reduced-density amorphous InGaZnO$_4$ (ρ = 5.53 g cm⁻³), O atom (neighbours Ga at 1.94 Å (which has 3 O), Ga at 1.94 Å (4 O), Zn at 2.17 Å (4 O), In at 2.27 Å (4 O); 2.7 Å from the defect) at an O vacancy holding one H (charge +1; as H on metal; the missing O was bonded to 1 In and 2 Ga; nearest metals Ga at 1.8 Å, Ga at 1.8 Å, In at 2.2 Å, Zn at 3.4 Å and In at 3.4 Å) by LAK on r2SCAN geometries (remark: such values missed their lab check; a learned potential made the glass) => ¹⁷O quadrupolar coupling constant C_Q -2.97 MHz, quadrupolar asymmetry parameter η$_Q$ 0.66